Calculated properties

Calculations on tetragonal MnAl (No. 123) (under 15 GPa) with r2SCAN meta-GGA (remark: doubtful: the cell isn't fully relaxed) yield a total magnetic moment per atom of 1.2 μB per atom.

Calculations on monoclinic CaCdVO4 (No. 8) with r2SCAN+D3(BJ) yield a total magnetic moment per atom of 0.1 μB per atom.